(111) surface of SrF2, reaction Sr* + F* + HCOOH(g) → Sr(HCOO)* + HF(g) at a top Sr atom (originally bonded to 7 F), 1.29 nm² supercell by RPBE//r²SCAN+rVV10 (remark: not checked against measurements) => reaction energy of the ligand's uptake 0.43 eV
bare monoclinic HfO2(-111), reaction Hf(dmae)2* + Hdmae(g) → Hf(dmae)3* + H* (on O) (dmae = 2-dimethylaminoethoxide) at a top Hf atom (originally bonded to 6 O), 1.31 nm² cell by r²SCAN+rVV10 (remark: not checked against measurements; a state may be metastable; crowded by its periodic images) => reaction energy of the ligand's uptake -1.19 eV
HfOF2 (amorphous), reaction Hf(NMe2)3* + F* + Ga(NMe2)3(g) → Hf(NMe2)4* + GaF(NMe2)2(g) at a top Hf atom (originally bonded to 6 F), 1.39 nm² supercell by rev-vdW-DF2//r²SCAN+rVV10 (remark: not checked against measurements; one site of one small amorphous model) => reaction energy of the ligand's uptake 0.81 eV
CoCl2(10-14) surface with one added formula unit of CoCl2, reaction Co* + NH3(g) → Co(NH3)* at the added Co atom (originally bonded to 4 Cl), 1.49 nm² supercell by HSE06-D3(BJ)//r²SCAN+rVV10 (remark: not checked against measurements) => reaction energy of the ligand's uptake -1.63 eV
HfF4(100) surface with one added formula unit of HfF4, reaction Hf(Me2amd)* + F* + H(Me2amd)(g) → Hf(Me2amd)2* + HF(g) (Me2amd = N,N'-dimethylacetamidinate) at the added Hf atom (originally bonded to 6 F), 1.52 nm² supercell by HSE06-D3(BJ)//r²SCAN+rVV10 (remark: not checked against measurements) => reaction energy of the ligand's uptake -0.11 eV
(110) surface of CuBr, reaction Cu* + TMEDA(g) → Cu(TMEDA)* (TMEDA = tetramethylethylenediamine) at a top Cu atom (originally bonded to 3 Br), 1.78 nm² supercell by HSE06-D3(BJ)//r²SCAN+rVV10 (remark: not checked against measurements; the whole slab distorted, so it may not be the real surface) => reaction energy of the ligand's uptake -1.22 eV
FeF3(01-12) at its fivefold site, reaction FeCl2* + F* + SiCl4(g) → FeCl3* + SiFCl3(g) at a top Fe atom (originally bonded to 5 F), 1.33 nm² cell by rev-vdW-DF2//r²SCAN+rVV10 (remark: not checked against measurements; a state may be metastable) => reaction energy of the ligand's uptake 0.16 eV
β-ZrF4(100) decorated with a single ZrF4 unit, reaction Zr(THF)* + THF(g) → Zr(THF)2* at the added Zr atom (originally bonded to 6 F), 1.54 nm² supercell by r²SCAN+rVV10 (remark: not checked against measurements; a state may be metastable) => reaction energy of the ligand's uptake -1.48 eV
NiCl2(10-14) with one added NiCl2 unit, reaction Ni* + Cl* + H2(g) → NiH* + HCl(g) at the added Ni atom (originally bonded to 4 Cl), 1.44 nm² cell by rev-vdW-DF2//r²SCAN+rVV10 (remark: not checked against measurements; another spin state is close in energy) => reaction energy of the ligand's uptake 0.34 eV
bare α-Al2O3(0001), reaction AlCl3* + DME(g) → AlCl3(DME)* (DME = 1,2-dimethoxyethane) at a top Al atom (originally bonded to 3 O), 1.37 nm² cell by rev-vdW-DF2//r²SCAN+rVV10 (remark: not checked against measurements; a state may be metastable) => reaction energy of the ligand's uptake 0.71 eV
clean β-Ga2O3(010) surface, reaction GaCl3* + CH3CN(g) → GaCl3(CH3CN)* at a top Ga atom (originally bonded to 3 O), 1.37 nm² supercell by HSE06-D3(BJ)//r²SCAN+rVV10 (remark: not checked against measurements; a state may be metastable; the surface is metastable, as it has a lower form) => reaction energy of the ligand's uptake -0.28 eV
clean CoO(100), reaction CoCl2* + NH3(g) → CoCl2(NH3)* at a top Co atom (originally bonded to 5 O), 1.42 nm² supercell by r²SCAN+rVV10 (remark: not checked against measurements) => reaction energy of the ligand's uptake -0.86 eV
MnCl2(10-14), reaction Mn* + Cl* + C2H6(g) → Mn(C2H5)* + HCl(g) at a top Mn atom (originally bonded to 5 Cl), 1.58 nm² cell by r²SCAN+rVV10 (remark: not checked against measurements) => reaction energy of the ligand's uptake 2.74 eV
fluorinated rutile SnO2(110), with 9.3 F per nm², reaction Sn* + F* + C2H6(g) → Sn(C2H5)* + HF(g) at a top Sn atom (originally bonded to 5 O and 1 F), 1.29 nm² cell by HSE06-D3(BJ)//r²SCAN+rVV10 (remark: not checked against measurements; a state may be metastable; sensitive to the slab's thickness) => reaction energy of the ligand's uptake 0.28 eV
exposed (100) plane of delta-phase ZnCl2, reaction Zn(Me2amd)* + Cl* + H(Me2amd)(g) → Zn(Me2amd)2* + HCl(g) (Me2amd = N,N'-dimethylacetamidinate) at a top Zn atom (originally bonded to 4 Cl), 1.82 nm² supercell by ωB97M-V//r²SCAN+rVV10 (remark: not checked against measurements; a state may be metastable) => reaction energy of the ligand's uptake 0.78 eV
(10-10) surface of LaCl3, reaction La* + Cl* + iPrOH(g) → La(OiPr)* + HCl(g) at a top La atom (originally bonded to 8 Cl), 1.96 nm² supercell by HSE06-D3(BJ)//r²SCAN+rVV10 (remark: not checked against measurements) => reaction energy of the ligand's uptake 0.43 eV